First-principles data

| Crystal | System | Method | Change in SiCl height from 0 to 112.3 fs [Å] | Change in SiCl height from 0 to 146.8 fs [Å] |
|---|---|---|---|---|
| Si(100)-2×1 passivated with one OH/H pair per dimer, OH aligned along one side of the row, after OH-to-Cl exchange at 0.8 nm⁻² | recoil ejection of SiCl from the surface, COM kick to SiCl along the outward normal, E_recoil = 10.16 eV, 3 Si-Si bonds to slab, group's Si at depth 2.10 Å from topmost atom, A_cell = 1.18 nm², T = 0 K, one run | r²SCAN molecular dynamics | 3.51 | 4.01 |